Calculated properties

- 4H-SiC [P6$_3$mc, No. 186], C$_{\mathrm{Si}}$–V$_{\mathrm{Si}}$ pair, 4H polytype, charge -2, Cs symmetry, atom: the defect's C, with 4 C as neighbours: r2SCAN meta-GGA (remark: the ground state's spin is unsure; further local modes may be missing) Einstein wavenumber ν̃_E in the stiffest direction with the remaining atoms held fixed 759 cm-1, second-highest vibrational wavenumber from the single-atom partial Hessian (all other atoms frozen) 677 cm-1, Einstein wavenumber along the softest principal axis (all other atoms fixed) 609 cm-1
- zincblende GaAs [F-43m, No. 216], C$_{\mathrm{As}}$–Si$_{\mathrm{Ga}}$ pair, charge 0, C3v symmetry, atom: the defect's Si, with 1 C and 3 As as neighbours: r2SCAN meta-GGA Einstein wavenumber ν̃_E in the stiffest direction with the remaining atoms held fixed 384 cm-1, second-highest vibrational wavenumber from the single-atom partial Hessian (all other atoms frozen) 325 cm-1, Einstein wavenumber along the softest principal axis (all other atoms fixed) 325 cm-1
- HfZrO$_4$ [Pc, No. 7], Al$_{\mathrm{Zr}}$–N$_{\mathrm{O}}$ pair, polar orthorhombic phase, Hf and Zr in alternate (001) planes, charge +1, at a 3-fold site of O, C1 symmetry, atom: the defect's N, with 1 O, 1 Al and 1 Hf as neighbours: r2SCAN meta-GGA Einstein wavenumber ν̃_E in the stiffest direction with the remaining atoms held fixed 679 cm-1, second-highest vibrational wavenumber from the single-atom partial Hessian (all other atoms frozen) 602 cm-1, Einstein wavenumber along the softest principal axis (all other atoms fixed) 389 cm-1
- c-BN, B$_{\mathrm{i}}$, charge +3, Td symmetry, atom: the defect's B, with 4 N and 6 B as neighbours: RPBE at r²SCAN's lattice Einstein wavenumber ν̃_E in the stiffest direction with the remaining atoms held fixed 808 cm-1
- zincite (ZnO), Cu$_{\mathrm{Zn}}$–N$_{\mathrm{O}}$ pair, charge -1, C3v symmetry, atom: the defect's N, with 1 Cu and 3 Zn as neighbours: r2SCAN meta-GGA Einstein wavenumber ν̃_E in the stiffest direction with the remaining atoms held fixed 577 cm-1, second-highest vibrational wavenumber from the single-atom partial Hessian (all other atoms frozen) 575 cm-1, Einstein wavenumber along the softest principal axis (all other atoms fixed) 571 cm-1
- polar orthorhombic HfO$_2$ [Pca2$_1$, No. 29], Ti$_{\mathrm{Hf}}$–O$_{\mathrm{i}}$ pair, charge +2, at a 3-fold site of O, C1 symmetry, atom: the defect's O with the shorter distance to its nearest O, with 1 O, 1 Ti and 2 Hf as neighbours: r2SCAN meta-GGA Einstein wavenumber ν̃_E in the stiffest direction with the remaining atoms held fixed 694 cm-1, second-highest vibrational wavenumber from the single-atom partial Hessian (all other atoms frozen) 507 cm-1, Einstein wavenumber along the softest principal axis (all other atoms fixed) 326 cm-1
- rutile GeO$_2$, F$_{\mathrm{O}}$–Si$_{\mathrm{Ge}}$ pair, charge +1, C2v symmetry, atom: the defect's F, with 2 Ge, 1 Si and 1 O as neighbours: r2SCAN meta-GGA Einstein wavenumber ν̃_E in the stiffest direction with the remaining atoms held fixed 409 cm-1, second-highest vibrational wavenumber from the single-atom partial Hessian (all other atoms frozen) 354 cm-1, Einstein wavenumber along the softest principal axis (all other atoms fixed) 281 cm-1
- wurtzite GaN [P63mc], Li on Ga's site next to Si on Ga's site, charge 0, Cs symmetry, atom: the defect's Si, with 4 N as neighbours: r2SCAN meta-GGA Einstein wavenumber ν̃_E in the stiffest direction with the remaining atoms held fixed 578 cm-1, second-highest vibrational wavenumber from the single-atom partial Hessian (all other atoms frozen) 528 cm-1, Einstein wavenumber along the softest principal axis (all other atoms fixed) 517 cm-1
- 2H-AlN, B$_{\mathrm{Al}}$–Si$_{\mathrm{Al}}$ pair, charge -1, C1 symmetry, atom: the defect's B, with 3 N and 2 Al as neighbours: r2SCAN meta-GGA Einstein wavenumber ν̃_E in the stiffest direction with the remaining atoms held fixed 693 cm-1, second-highest vibrational wavenumber from the single-atom partial Hessian (all other atoms frozen) 612 cm-1, Einstein wavenumber along the softest principal axis (all other atoms fixed) 581 cm-1
- C [Fd-3m, No. 227], Al$_{\mathrm{C}}$–B$_{\mathrm{C}}$ pair, charge -1, C3v symmetry, atom: the defect's B, with 3 C and 1 Al as neighbours: RPBE at r²SCAN's lattice Einstein wavenumber ν̃_E in the stiffest direction with the remaining atoms held fixed 1035 cm-1